Relaxed structures from a DFT study of these cases:
- C on O's site with added H near the interface of amorphous HfO2 on amorphous In2O3
- C on O's site near the interface of amorphous HfO2 on amorphous In2O3

They can include metastable forms and reference structures, such as a clean host or a free molecule. Learned potentials proposed many of the starting structures, and made any amorphous part.

A periodic cell (CHHf40In52O157, charge +3), relaxed in r2SCAN:
251
Lattice="11 0 0 0 11 0 0 0 26.2338" pbc="T T T"
O 10.863 9.476 0.037
Hf 5.636 5.412 0.292
O 9.522 7.144 0.295
Hf 7.717 8.118 0.258
O 5.796 9.417 0.315
O 0 4.529 0.424
O 1.041 0.828 0.549
In 1.831 5.635 0.506
O 3.928 6.347 0.495
In 9.819 0.215 0.63
O 7.715 0.836 0.759
O 2.737 3.636 0.994
O 2.741 9.684 1.089
In 4.194 8.228 1.306
In 5.711 0.281 1.438
In 0.76 2.862 1.401
O 3.789 1.254 1.637
O 6.532 7.065 1.6
O 8.63 9.254 1.779
In 10.75 8.274 1.914
O 9.899 1.913 1.95
In 7.919 2.761 2.021
O 5.676 4.465 2.032
O 1.562 7.202 2.004
In 2.1 0.135 2.434
O 6.107 1.929 2.723
In 4.236 3.06 2.729
O 8.457 4.683 2.677
O 1.096 4.697 2.899
O 0.226 10.123 3.088
In 6.784 5.774 3.244
O 1.34 1.899 3.278
O 4.204 7.586 3.322
O 5.61 10.175 3.359
In 7.468 9.164 3.467
In 10.218 5.208 3.562
In 2.386 6.432 3.743
O 10.281 7.351 3.828
In 10.28 1.412 3.989
O 8.242 2.033 4.176
O 3.563 4.569 4.2
O 7.371 7.387 4.459
In 1.709 3.517 4.598
O 2.647 10.635 4.569
In 6.296 0.991 4.668
O 4.269 2.104 4.749
In 4.153 9.15 4.726
O 10.55 3.366 4.864
In 0.821 9.587 5.048
O 7.802 10.443 5.034
O 6.423 4.895 5.165
O 2.285 8.016 5.307
O 9.2 5.32 5.52
O 1.365 5.511 5.576
In 8.272 3.493 5.651
O 10.59 0.384 5.759
In 9.434 7.308 5.786
In 4.766 3.802 5.952
In 3.138 0.972 6.229
In 6.289 6.725 6.185
O 6.585 2.467 6.332
O 5.047 10.966 6.348
O 1.67 2.494 6.43
O 4.856 8.2 6.465
O 10.527 8.902 6.574
In 8.902 10.33 6.749
In 10.935 4.568 6.848
In 2.553 6.634 6.97
O 4.505 5.621 7.148
O 7.818 7.965 7.057
O 9.575 2.997 7.499
In 0.219 1.461 7.563
O 4.085 2.575 7.717
O 1.829 10.885 7.685
O 10.165 6.303 7.775
In 5.844 1.377 7.92
In 5.643 9.413 7.946
O 7.325 10.678 8.129
O 1.679 4.928 8.246
O 7.361 5.169 8.383
O 1.736 7.681 8.546
O 9.995 10.971 8.546
In 0.457 9.314 8.588
In 8.423 6.988 8.819
In 5.464 5.723 9.065
O 6.134 7.717 9.226
O 4.626 10.917 9.157
In 2.84 3.511 9.258
In 8.521 3.581 9.298
O 1.266 2.068 9.425
In 0.502 6.213 9.496
O 6.925 1.985 9.604
In 2.593 0.342 9.676
O 9.912 8.219 9.683
In 8.395 0.215 9.994
O 10.277 4.578 10.03
O 4.423 4.47 10.178
O 1.369 9.906 10.487
O 9.273 2.072 10.768
In 5.511 0.99 10.965
O 8.19 6.65 11.039
O 3.634 7.444 10.977
O 6.563 10.118 11.009
O 3.56 1.579 11.126
In 0.206 3.001 11.102
O 7.603 4.512 11.231
In 5.58 8.221 11.257
O 2.069 4.123 11.455
O 0.678 6.909 11.537
H 5.696 6.296 11.673
In 9.866 8.27 11.743
C 7.834 5.654 11.762
O 9.091 10.275 11.811
In 2.105 8.517 11.868
In 3.816 5.507 11.963
O 6.764 1.35 12.545
In 8.209 2.838 12.524
O 0.861 1.699 12.751
In 2.928 2.577 12.925
O 10.133 3.877 12.914
In 0.247 5.596 13.113
In 10.423 0.065 13.246
O 4.511 3.921 13.225
O 6.053 8.622 13.247
O 0.331 9.156 13.169
In 7.261 10.362 13.189
O 3.364 9.3 13.319
O 9.603 7.102 13.475
O 3.338 6.499 13.834
O 9.239 1.667 13.989
In 7.851 5.967 13.967
O 1.496 4.114 14.195
O 7.304 3.778 14.33
O 3.667 1.241 14.487
O 8.886 9.604 14.518
Hf 0.107 2.679 14.611
Hf 4.579 8.127 14.649
In 2.341 10.604 14.602
O 5.907 6.237 14.782
Hf 5.33 4.219 15.033
Hf 10.58 8.307 15.032
O 6.896 0.371 15.129
O 0.491 0.564 15.081
O 0.515 6.454 15.076
Hf 2.354 5.639 15.524
O 1.386 8.962 15.537
Hf 7.968 2.169 15.66
O 9.677 3.618 15.696
O 3.504 3.953 15.897
O 6.298 8.571 15.854
O 3.926 9.808 15.896
O 8.48 6.26 16.024
Hf 4.92 0.617 16.149
O 5.914 2.563 16.258
O 3.474 7.214 16.321
Hf 8.062 10.014 16.437
O 0.95 2.489 16.533
O 9.15 0.8 16.566
O 10.018 9.226 16.797
Hf 6.709 6.944 16.902
O 5.635 5.168 16.962
Hf 9.251 4.751 17.29
Hf 2.272 8.572 17.306
Hf 0.115 0.84 17.378
O 1.787 5.119 17.396
O 8.056 3.162 17.522
O 6.258 10.755 17.494
O 3.631 1.124 17.568
Hf 2.557 3.183 17.664
O 7.912 8.355 17.796
O 1.412 10.401 17.88
O 0.686 7.526 18.038
Hf 6.285 3.853 18.216
O 7.636 5.536 18.426
O 4.395 3.324 18.587
O 10.587 4.508 18.713
Hf 9.958 8.633 18.849
O 8.508 10.384 18.766
O 1.498 1.722 18.903
O 10.079 1.582 19.01
O 5.847 7.716 19.05
O 3.207 9.104 19.031
Hf 6.598 9.652 19.101
Hf 2.918 0.17 19.348
Hf 1.198 5.866 19.334
O 2.121 3.929 19.628
O 3.109 6.361 19.561
O 8.994 7.276 19.932
O 4.951 10.579 19.976
Hf 0.202 2.972 20.11
O 6.043 4.465 20.2
Hf 7.131 6.403 20.31
O 10.472 9.951 20.269
Hf 8.947 0.59 20.407
Hf 3.998 7.794 20.426
O 7.162 1.795 20.541
O 0.426 7.487 20.544
Hf 4.055 3.607 20.554
O 3.668 1.641 20.771
O 7.226 10.197 21.03
O 0.262 4.926 21.143
O 1.916 10.741 21.162
O 9.562 2.477 21.323
O 8.443 5.105 21.266
O 5.476 6.903 21.44
Hf 5.64 0.719 21.567
Hf 0.827 9.113 21.726
Hf 7.424 3.473 21.829
Hf 9.896 6.526 21.842
O 1.085 2.471 21.944
O 3.189 4.721 21.961
O 2.75 8.106 21.965
O 7.82 7.53 22.071
O 5.349 2.793 22.189
O 9.296 0.128 22.375
O 10.001 8.523 22.647
O 4.23 10.903 22.739
Hf 2.461 1.058 22.799
Hf 8.061 9.546 22.898
Hf 1.309 4.432 22.987
O 6.404 4.845 23.076
O 0.712 6.481 23.096
Hf 10.213 1.78 23.278
Hf 6.399 6.852 23.402
O 6.758 0.328 23.482
O 8.178 2.774 23.51
Hf 4.415 4.375 23.596
O 6.152 8.867 23.641
O 0.797 0.584 23.788
O 2.97 2.807 23.791
O 1.146 9.035 23.813
O 9.323 6.244 23.927
O 4.498 6.436 23.9
Hf 2.579 7.302 23.95
O 10.752 3.646 23.985
O 2.475 5.207 24.49
Hf 4.995 10.295 24.547
Hf 10.458 7.863 24.699
O 8.568 9.003 24.823
O 3.122 0.432 24.864
O 3.502 8.89 24.923
O 9.345 1.113 25.021
Hf 7.416 1.751 25.096
In 9.411 4.712 25.355
O 6.899 6.55 25.378
O 5.009 3.831 25.452
Hf 1.752 10.101 25.535
O 5.486 1.075 25.617
O 1.257 7.319 25.568
In 3.56 2.22 25.882
O 7.813 3.562 26.156

A periodic cell (CHHf40In52O157, charge +5), relaxed in r2SCAN:
251
Lattice="11 0 0 0 11 0 0 0 26.2338" pbc="T T T"
O 10.865 9.488 0.014
Hf 5.769 5.325 0.302
O 9.545 7.144 0.29
Hf 7.713 8.115 0.264
O 5.793 9.369 0.331
O 4.028 6.258 0.429
O 1.039 0.834 0.541
O 0.014 4.541 0.468
In 1.887 5.601 0.454
In 9.803 0.214 0.634
O 7.713 0.868 0.755
O 2.748 3.618 0.983
O 2.721 9.681 1.054
In 4.097 8.162 1.198
In 5.725 0.238 1.449
In 0.778 2.856 1.414
O 3.803 1.225 1.623
O 6.675 6.945 1.579
O 8.634 9.283 1.749
In 10.81 8.244 1.85
O 9.914 1.917 1.951
O 1.653 7.176 1.966
In 7.925 2.758 2.058
O 5.703 4.404 2.06
In 2.107 0.121 2.412
O 6.129 1.879 2.739
In 4.25 2.998 2.728
O 8.424 4.609 2.931
O 1.123 4.691 2.955
O 0.254 10.08 3.045
O 4.285 7.448 3.214
O 1.382 1.888 3.293
In 6.71 5.78 3.296
O 5.648 10.139 3.384
In 7.508 9.152 3.452
In 10.252 5.227 3.59
In 2.436 6.348 3.717
O 10.291 7.379 3.787
In 10.323 1.4 3.978
O 8.287 1.964 4.193
O 3.584 4.492 4.178
O 7.331 7.4 4.501
O 2.706 10.484 4.479
In 4.21 8.984 4.62
In 6.364 0.964 4.679
In 1.704 3.49 4.67
O 4.329 2.024 4.763
O 10.556 3.359 4.884
In 0.845 9.444 4.966
O 7.862 10.389 5.059
O 6.468 4.897 5.203
O 2.34 7.907 5.266
In 8.324 3.545 5.557
O 9.302 5.402 5.625
O 10.745 0.367 5.719
O 1.437 5.452 5.658
In 9.265 7.426 5.668
In 4.771 3.771 5.879
In 3.179 0.763 6.097
O 6.657 2.494 6.315
In 6.269 6.666 6.347
O 5.157 0 6.394
O 1.928 2.395 6.442
O 4.856 8.203 6.447
O 10.537 8.853 6.529
In 9.037 10.442 6.716
In 10.897 4.737 6.925
In 2.668 6.586 7.024
O 4.577 5.551 7.146
O 7.774 8.021 7.063
In 0.369 1.494 7.52
O 9.711 3.015 7.48
O 1.95 10.803 7.675
In 5.815 9.442 7.84
In 5.917 1.405 7.9
O 4.355 2.918 7.939
O 10.127 6.376 8.082
O 7.466 10.846 8.158
O 1.671 4.843 8.291
O 7.473 5.161 8.302
O 10.183 10.992 8.471
O 1.752 7.595 8.593
In 0.499 9.239 8.558
In 5.626 4.515 8.847
In 8.306 7.104 8.897
In 8.647 3.568 9.24
O 6.26 7.912 9.212
O 4.754 10.975 9.162
In 2.795 3.471 9.415
O 1.296 1.963 9.461
O 6.658 2.584 9.537
In 0.577 6.075 9.589
In 2.681 0.24 9.661
O 9.596 8.684 9.726
In 8.66 10.862 9.976
O 10.292 4.484 10.152
O 4.271 4.692 10.265
O 1.472 9.782 10.495
O 9.176 1.948 10.682
In 5.609 1.195 10.896
O 6.672 10.337 11.033
O 3.591 1.605 11.067
In 0.172 2.855 11.12
O 8.034 6.812 11.098
In 5.663 8.456 11.077
O 3.877 7.44 11.257
O 7.553 4.674 11.381
O 1.985 4.041 11.48
O 0.62 6.899 11.551
In 9.911 8.312 11.743
C 7.671 5.837 11.875
In 2.163 8.435 11.971
O 9.111 10.293 11.975
In 3.609 5.487 12.053
In 8.225 2.851 12.444
O 6.662 1.519 12.634
O 0.859 1.638 12.801
In 2.91 2.465 12.89
O 10.103 3.79 12.898
O 6.226 8.541 13.111
O 4.395 3.886 13.191
In 0.039 5.6 13.172
O 0.376 9.132 13.228
In 7.257 10.481 13.18
O 3.438 9.372 13.334
In 10.444 0.029 13.361
O 9.54 7.183 13.472
O 2.862 6.627 13.725
In 7.439 6.9 13.93
O 9.195 1.641 13.997
O 1.374 4.148 14.214
O 7.323 3.81 14.33
O 5.458 6.15 14.359
O 3.652 1.219 14.514
Hf 0.07 2.665 14.635
H 8.017 4.436 14.605
Hf 4.421 8.046 14.618
O 8.861 9.534 14.599
In 2.339 10.582 14.658
Hf 5.225 4.209 14.984
O 6.902 0.333 15.133
O 0.492 0.536 15.149
Hf 10.59 8.312 15.097
O 0.288 6.39 15.213
Hf 2.198 5.628 15.517
O 9.607 3.642 15.642
O 1.426 8.896 15.552
Hf 7.953 2.131 15.679
O 6.266 8.322 15.662
O 3.44 3.994 15.865
O 8.27 6.241 15.937
O 3.929 9.761 15.942
Hf 4.904 0.596 16.159
O 5.9 2.543 16.211
O 3.442 7.167 16.255
Hf 8.116 10.052 16.48
O 9.144 0.831 16.597
O 0.894 2.496 16.551
O 5.689 5.192 16.819
O 10.103 9.356 16.86
Hf 6.663 7 17.072
Hf 9.22 4.816 17.227
Hf 2.317 8.561 17.345
Hf 0.13 0.806 17.419
O 1.732 5.117 17.395
O 6.252 10.656 17.448
O 8.038 3.205 17.491
O 3.646 1.157 17.566
Hf 2.525 3.188 17.668
O 7.966 8.38 17.743
O 1.492 10.399 17.872
O 0.689 7.546 18.029
Hf 6.269 3.896 18.168
O 7.625 5.56 18.424
O 4.375 3.399 18.542
O 10.533 4.545 18.679
O 8.486 10.408 18.787
O 1.494 1.719 18.898
Hf 9.996 8.649 18.888
O 10.073 1.589 19.019
O 5.867 7.727 19.002
O 3.281 9.127 19.039
Hf 6.601 9.672 19.14
Hf 1.159 5.87 19.324
Hf 2.946 0.191 19.36
O 3.077 6.395 19.489
O 2.099 3.939 19.611
O 8.945 7.332 19.933
O 4.993 10.666 19.945
Hf 0.177 2.993 20.104
O 6.043 4.476 20.164
O 10.49 9.996 20.267
Hf 8.94 0.617 20.43
Hf 7.145 6.396 20.356
Hf 3.96 7.785 20.431
O 7.171 1.812 20.549
Hf 4.061 3.628 20.534
O 0.386 7.526 20.512
O 3.664 1.673 20.765
O 0.252 4.942 21.12
O 7.227 10.213 21.057
O 1.932 10.751 21.151
O 9.553 2.501 21.338
O 8.466 5.11 21.254
O 5.484 6.969 21.401
Hf 5.652 0.754 21.587
Hf 0.821 9.139 21.729
Hf 7.435 3.488 21.835
O 1.077 2.488 21.924
O 3.195 4.744 21.925
Hf 9.896 6.543 21.859
O 2.719 8.121 21.94
O 7.827 7.518 22.104
O 5.356 2.818 22.177
O 9.302 0.148 22.389
O 10 8.542 22.642
O 4.232 10.912 22.727
Hf 2.463 1.081 22.784
Hf 8.07 9.565 22.916
Hf 1.316 4.437 22.966
O 6.391 4.898 23.013
O 0.738 6.495 23.05
Hf 10.21 1.804 23.297
Hf 6.361 6.895 23.407
O 6.762 0.374 23.494
O 8.173 2.83 23.538
Hf 4.415 4.398 23.58
O 6.154 8.908 23.626
O 0.798 0.603 23.78
O 2.972 2.83 23.76
O 4.459 6.468 23.817
O 1.145 9.051 23.808
O 9.373 6.247 23.93
Hf 2.561 7.315 23.934
O 10.774 3.665 23.994
O 2.481 5.209 24.474
Hf 4.99 10.31 24.544
Hf 10.459 7.883 24.701
O 3.126 0.457 24.84
O 8.573 9.008 24.826
O 3.499 8.896 24.923
O 9.333 1.159 25.037
Hf 7.397 1.792 25.113
O 6.903 6.562 25.341
O 5.066 3.796 25.401
In 9.443 4.735 25.378
Hf 1.74 10.145 25.512
O 5.489 1.055 25.636
O 1.255 7.301 25.558
In 3.586 2.225 25.869
O 7.786 3.651 26.207

A periodic cell (CHHf40In52O157, charge +5), relaxed in r2SCAN:
251
Lattice="11 0 0 0 11 0 0 0 26.2338" pbc="T T T"
O 10.867 9.49 0.017
Hf 5.75 5.338 0.308
O 9.544 7.152 0.302
Hf 7.716 8.116 0.274
O 5.793 9.377 0.329
O 4.012 6.271 0.437
O 1.04 0.839 0.542
O 0.012 4.538 0.459
In 1.877 5.605 0.461
In 9.809 0.217 0.639
O 7.716 0.862 0.757
O 2.748 3.622 0.985
O 2.718 9.681 1.058
In 4.108 8.174 1.205
In 5.724 0.245 1.448
In 0.775 2.861 1.418
O 3.799 1.228 1.62
O 6.654 6.963 1.588
O 8.63 9.281 1.763
In 10.796 8.252 1.861
O 9.912 1.923 1.952
O 1.628 7.176 1.974
In 7.924 2.763 2.056
O 5.697 4.416 2.063
In 2.103 0.126 2.411
O 6.122 1.89 2.733
In 4.24 3.006 2.722
O 8.423 4.619 2.924
O 1.109 4.689 2.951
O 0.24 10.095 3.044
O 4.267 7.461 3.22
O 1.377 1.891 3.297
In 6.713 5.788 3.3
O 5.639 10.145 3.381
In 7.501 9.156 3.465
In 10.246 5.241 3.598
In 2.422 6.357 3.72
O 10.292 7.396 3.814
In 10.315 1.402 3.978
O 8.279 1.968 4.185
O 3.57 4.503 4.172
O 7.332 7.404 4.513
O 2.687 10.49 4.482
In 4.196 8.997 4.624
In 6.347 0.971 4.672
In 1.695 3.496 4.67
O 4.31 2.033 4.756
O 10.549 3.359 4.894
In 0.824 9.444 4.962
O 7.839 10.401 5.067
O 6.459 4.909 5.207
O 2.326 7.917 5.273
In 8.312 3.542 5.555
O 9.284 5.398 5.618
O 1.415 5.462 5.649
O 10.718 0.369 5.723
In 9.267 7.42 5.705
In 4.76 3.784 5.866
In 3.159 0.775 6.096
O 6.64 2.499 6.301
In 6.257 6.683 6.349
O 5.134 0.01 6.392
O 1.905 2.403 6.449
O 4.847 8.218 6.446
O 10.528 8.868 6.539
In 9.009 10.441 6.727
In 10.875 4.73 6.918
In 2.644 6.594 7.024
O 4.556 5.563 7.134
O 7.766 8.035 7.078
In 0.336 1.496 7.513
O 9.68 3.016 7.486
O 1.927 10.813 7.679
In 5.794 9.451 7.85
In 5.901 1.416 7.887
O 4.335 2.925 7.917
O 10.099 6.391 8.056
O 7.441 10.858 8.166
O 1.634 4.855 8.276
O 7.456 5.169 8.324
O 10.152 10.997 8.484
O 1.736 7.606 8.602
In 0.48 9.251 8.555
In 5.598 4.531 8.84
In 8.281 7.105 8.919
O 6.219 7.888 9.193
O 4.729 10.987 9.155
In 8.613 3.558 9.253
In 2.762 3.467 9.367
O 1.258 1.975 9.452
O 6.624 2.607 9.527
In 0.541 6.089 9.575
In 2.655 0.265 9.659
O 9.602 8.673 9.734
In 8.638 10.871 9.999
O 10.247 4.511 10.145
O 4.207 4.721 10.219
O 1.426 9.825 10.501
O 9.134 1.962 10.715
In 5.597 1.166 10.866
O 3.583 1.631 11.049
O 6.681 10.299 11.002
In 0.125 2.867 11.109
In 5.69 8.419 11.084
O 7.97 6.914 11.151
O 3.863 7.461 11.27
O 1.933 4.051 11.44
O 7.538 4.773 11.469
O 0.666 6.886 11.552
In 9.918 8.293 11.746
In 2.148 8.481 11.946
In 3.442 5.497 11.97
C 7.636 5.937 11.958
O 9.095 10.265 12.009
In 8.17 2.914 12.535
O 6.663 1.473 12.571
O 0.901 1.644 12.759
In 2.923 2.487 12.882
O 10.123 3.767 12.889
O 6.162 8.563 13.139
O 4.359 3.968 13.17
In 0.055 5.568 13.18
O 0.353 9.13 13.237
In 7.24 10.491 13.179
In 10.52 0.067 13.253
H 5.601 5.811 13.263
O 3.395 9.422 13.319
O 9.618 7.141 13.462
O 2.939 6.625 13.74
O 9.235 1.612 13.977
In 7.58 7.083 14.089
O 1.413 4.115 14.191
O 5.567 6.055 14.198
O 7.189 3.597 14.332
O 3.717 1.251 14.518
Hf 0.076 2.646 14.634
Hf 4.365 8.08 14.589
O 8.73 9.301 14.667
In 2.359 10.627 14.685
Hf 5.296 4.027 14.971
O 6.933 0.346 15.136
O 0.501 0.522 15.105
Hf 10.615 8.287 15.12
O 0.372 6.389 15.197
Hf 2.262 5.573 15.514
Hf 7.961 2.212 15.645
O 9.656 3.647 15.643
O 6.186 8.118 15.631
O 1.453 8.907 15.553
O 3.466 3.924 15.882
O 3.964 9.747 15.899
O 8.42 6.38 16.044
Hf 4.941 0.577 16.179
O 3.45 7.148 16.245
O 5.904 2.492 16.346
O 0.922 2.453 16.542
Hf 8.168 10.121 16.5
O 9.196 0.861 16.569
O 5.792 5.173 16.675
O 10.149 9.414 16.876
Hf 9.251 4.826 17.2
Hf 6.714 6.996 17.152
Hf 2.31 8.523 17.349
Hf 0.136 0.78 17.422
O 1.751 5.098 17.385
O 6.259 10.6 17.435
O 8.063 3.221 17.485
O 3.667 1.135 17.577
Hf 2.539 3.163 17.665
O 7.971 8.439 17.751
O 1.524 10.382 17.868
O 0.67 7.53 18.016
Hf 6.281 3.899 18.13
O 7.618 5.546 18.439
O 4.383 3.433 18.533
O 10.547 4.544 18.672
O 8.493 10.449 18.792
O 1.51 1.701 18.906
Hf 10.002 8.648 18.891
O 10.092 1.581 19.025
O 5.891 7.714 19.02
O 3.304 9.113 19.022
Hf 6.63 9.664 19.151
Hf 1.163 5.855 19.318
Hf 2.958 0.173 19.356
O 3.076 6.41 19.467
O 2.108 3.932 19.611
O 8.928 7.342 19.931
O 5.008 10.647 19.949
Hf 0.194 2.985 20.1
O 6.058 4.458 20.161
O 10.499 9.99 20.268
Hf 8.955 0.623 20.44
Hf 7.147 6.377 20.386
Hf 3.963 7.783 20.432
Hf 4.078 3.62 20.529
O 0.382 7.521 20.502
O 7.183 1.802 20.56
O 3.687 1.664 20.757
O 0.264 4.938 21.116
O 7.244 10.205 21.066
O 1.944 10.738 21.154
O 9.567 2.498 21.343
O 8.486 5.1 21.26
O 5.482 6.967 21.41
Hf 5.661 0.746 21.589
Hf 0.827 9.131 21.731
Hf 7.446 3.479 21.836
O 1.091 2.48 21.921
O 3.212 4.742 21.918
Hf 9.905 6.538 21.863
O 2.721 8.113 21.939
O 7.834 7.504 22.119
O 5.368 2.811 22.184
O 9.316 0.142 22.399
O 10.004 8.536 22.645
O 4.24 10.909 22.73
Hf 2.472 1.075 22.783
Hf 8.077 9.562 22.922
Hf 1.328 4.433 22.959
O 6.4 4.903 23.001
O 0.748 6.492 23.042
Hf 10.222 1.799 23.302
Hf 6.363 6.896 23.421
O 6.771 0.37 23.499
O 8.183 2.832 23.544
Hf 4.425 4.394 23.575
O 6.157 8.908 23.627
O 0.809 0.6 23.784
O 2.982 2.827 23.757
O 4.465 6.463 23.829
O 1.148 9.047 23.811
O 9.386 6.243 23.939
Hf 2.564 7.31 23.939
O 10.786 3.662 23.988
O 2.485 5.206 24.47
Hf 4.994 10.31 24.549
Hf 10.459 7.883 24.71
O 3.132 0.456 24.843
O 8.574 9.005 24.833
O 3.501 8.896 24.925
O 9.343 1.158 25.04
Hf 7.405 1.786 25.114
O 5.064 3.806 25.406
In 9.443 4.715 25.366
O 6.906 6.559 25.352
Hf 1.742 10.145 25.513
O 5.491 1.062 25.635
O 1.255 7.296 25.558
In 3.585 2.229 25.868
O 7.791 3.639 26.207

A periodic cell (CHHf40In52O157, charge +5), relaxed in r2SCAN:
251
Lattice="11 0 0 0 11 0 0 0 26.2338" pbc="T T T"
O 10.873 9.504 0.011
Hf 7.723 8.129 0.248
Hf 5.815 5.313 0.279
O 9.56 7.166 0.286
O 5.802 9.37 0.342
In 1.901 5.6 0.415
O 4.062 6.248 0.412
O 0.001 4.563 0.478
In 9.798 0.226 0.632
O 1.033 0.841 0.551
O 7.704 0.893 0.75
O 2.736 3.625 0.977
O 2.723 9.681 1.064
In 4.092 8.152 1.169
In 5.715 0.242 1.445
In 0.768 2.867 1.411
O 3.79 1.229 1.617
O 6.731 6.918 1.558
O 8.631 9.315 1.731
In 10.826 8.245 1.829
O 1.675 7.166 1.944
O 9.906 1.938 1.951
In 7.905 2.753 2.049
O 5.681 4.399 2.044
In 2.1 0.125 2.414
O 6.111 1.878 2.745
In 4.237 2.99 2.727
O 1.09 4.686 2.965
O 0.253 10.069 3.041
O 8.332 4.552 3.104
O 4.335 7.401 3.203
O 1.367 1.889 3.297
In 6.584 5.819 3.296
In 7.509 9.155 3.427
O 5.639 10.133 3.379
In 10.218 5.237 3.573
In 2.44 6.319 3.681
O 10.238 7.373 3.741
In 10.314 1.395 3.979
O 8.273 1.894 4.173
O 3.561 4.475 4.172
O 7.278 7.414 4.496
O 2.703 10.47 4.478
In 4.21 8.965 4.598
In 6.349 0.938 4.679
In 1.671 3.486 4.678
O 4.317 2.004 4.766
O 10.512 3.365 4.887
In 0.833 9.445 4.968
O 7.842 10.346 5.073
O 6.393 4.915 5.194
O 2.328 7.892 5.194
In 8.239 3.603 5.375
O 9.271 5.421 5.641
In 9.213 7.447 5.625
O 10.74 0.352 5.717
O 1.424 5.442 5.666
In 4.736 3.747 5.886
In 3.167 0.743 6.102
O 6.662 2.501 6.299
O 1.915 2.375 6.435
In 6.231 6.664 6.359
O 5.147 10.972 6.389
O 4.793 8.186 6.462
O 10.51 8.832 6.516
In 9.024 10.443 6.72
In 10.855 4.725 6.908
In 2.688 6.61 6.954
O 4.55 5.532 7.147
O 7.738 7.992 7.065
In 0.369 1.469 7.528
O 9.777 2.987 7.544
O 1.939 10.785 7.689
In 5.892 1.383 7.871
O 4.327 2.893 7.926
In 5.785 9.413 7.875
O 10.122 6.348 8.116
O 7.445 10.828 8.164
O 1.607 4.782 8.308
O 7.457 5.11 8.323
O 1.782 7.622 8.502
O 10.164 10.971 8.477
In 0.476 9.232 8.572
In 5.589 4.499 8.847
In 8.291 7.075 8.883
In 8.55 3.42 9.172
O 6.228 7.855 9.224
O 4.736 10.952 9.152
In 2.759 3.417 9.414
O 1.271 1.898 9.48
O 6.597 2.537 9.522
In 0.647 6.136 9.525
In 2.67 0.174 9.699
O 9.549 8.675 9.727
In 8.638 10.814 9.993
O 10.214 4.48 10.151
O 4.206 4.685 10.233
O 1.488 9.69 10.515
O 9.15 1.95 10.682
In 5.592 1.111 10.893
H 9.85 4.742 11.012
O 6.662 10.247 11.036
O 3.578 1.557 11.09
O 8.007 6.768 11.082
In 5.697 8.364 11.138
In 0.165 2.702 11.156
O 7.56 4.616 11.308
O 1.924 3.961 11.445
O 0.511 6.894 11.433
O 3.893 7.402 11.365
C 7.658 5.771 11.824
In 9.883 8.292 11.763
In 3.533 5.438 12.033
O 9.123 10.284 11.986
In 2.128 8.347 12.076
In 8.18 2.882 12.538
O 6.692 1.44 12.577
O 0.864 1.557 12.834
O 10.139 3.859 12.774
In 2.898 2.44 12.926
O 4.351 3.905 13.194
In 0.228 5.613 13.211
O 6.321 8.469 13.174
In 7.278 10.448 13.204
O 0.353 9.068 13.251
O 3.464 9.315 13.398
O 2.307 6.452 13.481
O 9.575 7.115 13.48
In 10.409 10.963 13.463
In 7.519 6.566 13.926
O 9.222 1.665 13.983
O 1.425 4.026 14.246
O 7.209 3.751 14.311
O 5.379 6.202 14.325
O 3.678 1.2 14.53
O 8.906 9.582 14.624
Hf 0.08 2.628 14.664
Hf 4.628 8.169 14.681
In 2.352 10.564 14.687
Hf 5.292 4.213 14.951
O 6.907 0.388 15.14
O 0.521 0.531 15.19
Hf 10.556 8.238 15.153
O 0.231 6.299 15.375
Hf 2.215 5.58 15.524
Hf 7.941 2.27 15.639
O 9.651 3.685 15.601
O 1.379 8.889 15.556
O 6.284 8.468 15.782
O 3.479 3.983 15.886
O 8.332 6.402 15.943
O 3.927 9.796 16.011
O 3.417 7.182 16.082
Hf 4.938 0.65 16.189
O 5.907 2.581 16.313
Hf 8.144 10.15 16.504
O 9.17 0.909 16.57
O 0.897 2.499 16.581
O 5.754 5.265 16.765
O 10.113 9.396 16.883
Hf 9.303 4.893 17.144
Hf 6.729 7.065 17.111
Hf 2.337 8.573 17.309
Hf 0.126 0.812 17.434
O 1.782 5.133 17.402
O 8.089 3.306 17.452
O 6.27 10.719 17.482
O 3.664 1.202 17.596
Hf 2.56 3.183 17.672
O 8.003 8.453 17.802
O 1.518 10.405 17.856
O 0.706 7.569 18.032
Hf 6.306 3.96 18.128
O 7.672 5.625 18.409
O 4.405 3.476 18.536
O 10.559 4.587 18.653
O 8.506 10.487 18.792
O 1.501 1.718 18.92
Hf 10.024 8.679 18.894
O 10.076 1.634 19.028
O 5.89 7.763 19.011
O 3.29 9.133 19.019
Hf 6.633 9.711 19.152
Hf 1.183 5.893 19.316
Hf 2.955 0.197 19.354
O 3.107 6.413 19.486
O 2.116 3.95 19.61
O 8.984 7.357 19.952
O 4.995 10.654 19.97
Hf 0.192 3.023 20.091
O 6.093 4.5 20.155
Hf 7.177 6.417 20.349
O 10.514 10.03 20.271
Hf 8.958 0.659 20.44
Hf 3.986 7.813 20.42
Hf 4.092 3.657 20.52
O 0.419 7.554 20.513
O 7.187 1.834 20.566
O 3.7 1.697 20.749
O 0.271 4.97 21.112
O 7.247 10.244 21.067
O 1.958 10.773 21.157
O 8.49 5.139 21.264
O 9.567 2.538 21.352
O 5.505 6.98 21.391
Hf 5.659 0.782 21.582
Hf 0.844 9.163 21.726
Hf 7.455 3.517 21.834
Hf 9.92 6.572 21.849
O 1.089 2.509 21.921
O 3.212 4.761 21.919
O 2.748 8.149 21.938
O 7.844 7.55 22.105
O 5.372 2.85 22.175
O 9.318 0.176 22.401
O 10.021 8.568 22.642
O 4.246 10.947 22.738
Hf 2.469 1.104 22.782
Hf 8.091 9.588 22.914
Hf 1.334 4.457 22.95
O 6.409 4.922 23.018
O 0.762 6.52 23.043
Hf 10.224 1.832 23.302
Hf 6.366 6.923 23.389
O 6.777 0.409 23.506
O 8.188 2.878 23.557
Hf 4.433 4.416 23.567
O 6.17 8.938 23.628
O 0.807 0.629 23.784
O 2.986 2.848 23.757
O 4.467 6.488 23.802
O 1.167 9.075 23.807
O 9.398 6.269 23.927
Hf 2.578 7.336 23.922
O 10.8 3.689 23.998
O 2.494 5.227 24.468
Hf 4.997 10.33 24.542
Hf 10.476 7.902 24.694
O 3.127 0.471 24.845
O 8.593 9.033 24.825
O 3.515 8.909 24.934
O 9.336 1.194 25.046
Hf 7.394 1.808 25.1
O 6.916 6.585 25.32
O 5.084 3.792 25.385
In 9.448 4.744 25.357
Hf 1.749 10.158 25.515
O 5.487 1.065 25.642
O 1.272 7.322 25.553
In 3.589 2.244 25.861
O 7.774 3.701 26.23
